Simulation summary

Crystal; Symmetry; System; Theory; Remark; Result
O3 on O-precovered Rh(111) (9.9 O/nm²); -; in-plane cell area 1.01 nm²; r²SCAN+rVV10//rev-vdW-DF2; "the same calculation in rev-vdW-DF2 missed its lab check on clean surfaces; the layer rearranges into a higher form than its reference, and a lower one may exist; it may split as it lands; the search may have missed a lower arrangement of the layer; the slab's lower magnetic state isn't used"; energy of adsorption (negative = exothermic) -1.51 eV
monoclinic ZrO2; P2_1/c; Cl substituting for O, charge +2, spin 1/2, on the O site with 3 Zr at a mean 2.09 Å, about C1 symmetry, nucleus: Zr with 7 O at 2.05 to 2.31 Å, 2.15 Å from the atom with the most spin; DD-PBE0 on HSE06 geometries; "this charge is never the stable one; the isotropic part lacks core polarization"; ⁹¹Zr dipolar hyperfine term T (A∥ = a_iso + 2T) 0.53 MHz
OH-terminated amorphous SiO2 (4.1 OH nm⁻²); -; "reaction O-H* + RuO4 → O-RuO3(OH)* at a full inhibitor layer of 1,3-dimethylimidazol-2-ylidene (bound by IMe + H* → C5H9N2*; 0.7 per nm²), A = 1.45 nm² per cell"; HSE06-D3(BJ)//r²SCAN+rVV10; "not checked against measurements; its electronic state is in doubt; one patch of a glass that a learned potential made; the slab has a lower form"; reaction energy from the separated reactants to the adsorbed products 0.54 eV
pristine Al(111); -; "surface Al atom (bonded to 9 Al, and to O of the adsorbate; 0.1 Å above the adsorbate-free surface's top heavy atom; one of 3 alike) beside adsorbed atomic O, adsorbate coverage of 0.91 per nm²"; r²SCAN on r²SCAN+rVV10 geometries; -; "Bader effective charge of aluminum in the ground state 0.69 e; final-state Bader charge of Al, including the core-hole charge -0.49 e"